Within DFT (PBEsol), K2RbFrOBr2 (I4mm) is found to have a volume of 34 Å³ per atom.
Within r2SCAN+SOC, MoTa2 (Fmmm) is found to have a volume of 17 Å³ per atom.
SnHgCu2S4 (I-42m) was studied in DFT (PBEsol), where its volume equals 21 Å³ per atom.
VY2PO8 (I-4m2) was studied in MN15-L, where its mean electron effective mass equals 1.70 electron masses.
CuCs3F6 (P-1) (at 4 GPa) was studied in PET-OMat-S (machine-learned potential), where its lowest optical phonon at the zone centre (negative if imaginary) equals 43.65 cm⁻¹.
Within r2SCAN meta-GGA, AuRh5 (P4/mmm) (with the lattice vectors of Pt5Au) is found to have a density of states within about 0.2 eV of the Fermi level of 1.550 states/eV per atom.
CsGeF3 (P21/m) was studied in r2SCAN meta-GGA, where its static dielectric constant equals 5.
LaY3O8 (Cm) was studied in MACE-MPA-0 (machine-learned potential), where its volume equals 14 Å³ per atom.
Ga5Y3O4 (C2) was studied in r2SCAN+D3(BJ)-ATM, where its volume equals 18 Å³ per atom.
Within DFT (PBEsol), Pb3SnSeTe3 (R3m) (remark: doubtful: the gap is so narrow that the bands may be inverted) is found to have a mean electron effective mass of 0.11 electron masses.
ZnPt2Rh (I-4m2) was studied in PET-OMat-S (machine-learned potential), where its elastic constant C44 equals 98.44 GPa, its Poisson's ratio (Hill average) equals 0.351, its longitudinal speed of sound in a polycrystal equals 4.356 km/s, its transverse speed of sound in a polycrystal equals 2.086 km/s and its elastic Debye temperature equals 284.3 K.
Ga2PdRhTi2 (P-6m2) was studied in vdW-DF3-opt1, where its density of states within about 0.2 eV of the Fermi level equals 0.486 states/eV per atom.
nickel perrhenate (P-3m1) (+1% biaxial strain parallel to (0001)) was studied in LDA+U, where its largest spin moment on one atom equals 1.785 μB, its energy relative to the unstrained cell equals 0.910 meV/atom and its mean in-plane stress, positive in tension equals 1.023 GPa.
Within DFT-LDA, As2SSe2 (R-3m) is found to have a volume of 21 Å³ per atom.
CoFeSrSi2 (I-4m2) was studied in DFT (PBEsol), where its calculated band gap equals 0.0 eV.
Within HSE06 hybrid DFT, TaAlIr3 (Cmcm) is found to have a calculated band gap of 0.0 eV.
In2SnGeAs2 (P1) was studied in DFT (PBEsol), where its formation energy equals 0.1 eV per atom.
Within PET-OMat-S (machine-learned potential), MgLiNaS2 (P3m1) is found to have an elastic constant C44 of 17.11 GPa, a Poisson's ratio (Hill average) of 0.266, a longitudinal speed of sound in a polycrystal of 5.645 km/s, a transverse speed of sound in a polycrystal of 3.187 km/s and an elastic Debye temperature of 389.6 K.
Within HSE06 hybrid DFT, NiSrSi (P4/nmm) (+1% biaxial strain parallel to (001)) is found to have a lowest optical phonon at the zone centre (negative if imaginary) of 71.59 cm⁻¹.
Ti4Nb3ZrGe4 (Amm2) was studied in r2SCAN meta-GGA, where its volume equals 17 Å³ per atom.
Nb2Ag (Fmmm) was studied in DFT (PBEsol), where its density equals 9.509 g/cm³, its mean distance to the nearest neighbour equals 2.743 Å, its lattice constant a equals 3.405 Å, its lattice constant b equals 4.301 Å, its lattice constant c equals 14.01 Å and its mean distance from the Ag site to its 12 nearest neighbours equals 2.944 Å.
Mn3Nb2Si (R-3m) was studied in DFT (PBEsol) (remark: without LO-TO splitting), where its highest zone-center phonon frequency equals 494 cm⁻¹.
Within HSE06 hybrid DFT, Al2V (Cmmm) is found to have a lowest optical phonon at the zone centre (negative if imaginary) of 219.4 cm⁻¹.
Within DFT (PBEsol), InIr2Sc (P4/mmm) is found to have a volume of 16 Å³ per atom.
YZrIn2 (Fm-3m) was studied in HSE06 hybrid DFT, where its lowest optical phonon at the zone centre (negative if imaginary) equals 114.7 cm⁻¹.
As measured, CsK2Sb (Fm-3m) has a band gap of 1.0 eV (cubic, AlCu2Mn type, p-type). Within HSE06 hybrid DFT, cubic potassium cesium antimonide is found to have a calculated band gap of 1.6 eV.
ordered Zn0.25Cd0.75Te (Amm2) was studied in r2SCAN meta-GGA, where its calculated smallest direct gap equals 1.166 eV.
Within vdW-DF-cx, ZrBa2GeO6 (Fm-3m) (with the lattice vectors of Ba2ZrSnO6) is found to have a calculated band gap of 2.5 eV.
Within mTASK, PbMg2GeAs4 (I-4) is found to have a hole mass (harmonic mean over directions) of 0.291 m_e.
PbSn5Se6 (C2/m) (+3.6% shear strain between [001] and [010]) was studied in HISS, where its energy relative to the unstrained cell equals 2.938 meV/atom and its shear stress equals 0.448 GPa.
W3SiGe5 (C2) was studied in r2SCAN meta-GGA, where its shortest distance from Ge to its first shell of neighbours equals 2.606 Å and its longest distance from Ge to its first shell of neighbours equals 2.787 Å.
CuHf4Sc (P4/mmm) was studied in HSE06 hybrid DFT, where its density of states within about 0.2 eV of the Fermi level equals 0.581 states/eV per atom.